Q: What does rev-vdW-DF2 give for the N(CH3)2 adsorbate on the N/Ti-terminated TiN(100) facet?
A: The nearest-neighbour N_ads–Ti_surf distance is 1.97 Å, the longest C–H bond in the adsorbed species is 1.11 Å and the C–N bond distance in the adsorbate is 1.44 Å.